Calculated properties

Task: estimate the SevenNet-l3i5 (machine-learned potential) result for orthorhombic Sn$_2$AuSb$_2$ (#21).
Answer: formation enthalpy 0.00 eV atom⁻¹

Task: estimate the PBE result for monoclinic ordered Ge$_{2.5}$Si$_{0.5}$N$_4$ (#6) (under an applied pressure of 5 GPa).
Answer: a-axis length 7.996 Å, lattice parameter b 3.068 Å, c-axis lattice parameter 8.011 Å, ρ$_{calc}$ 4.907 g/cm³, average nearest-neighbor distance 1.813 Å and shortest Ge–X distance (X in the first shell) 1.831 Å

In experiments on InSb (F-43m), the formation enthalpy is -7.44 kcal/mol (298 K).
Task: estimate the PBE result for zinc blende InSb (#216).
Answer: formation enthalpy -0.13 eV atom⁻¹

Q: What does PBE give for trigonal Mo$_3$Ta$_3$C$_4$ (#156) ((0001) in-plane biaxial strain of +0.8%)?
A: The average DOS within approximately ±0.4 eV of the Fermi level is 0.475 states/eV per atom, the ΔE vs. the undeformed cell is 2.212 meV atom⁻¹ and the average of the two in-plane principal stresses (tension taken as positive) is 3.939 GPa.